wurtzite GaN (space group P63mc), Li on Ga's site, charge -1, spin 1/2, about C3v symmetry, nucleus: Ga with 4 N at 1.95 to 1.96 Å, 2.97 Å from the atom with the most spin by PBEsol on HSE06 geometries → nuclear quadrupole coupling constant (NQCC) of gallium-69 2.90 MHz, Voronoi spin population of the atom -0.002 electrons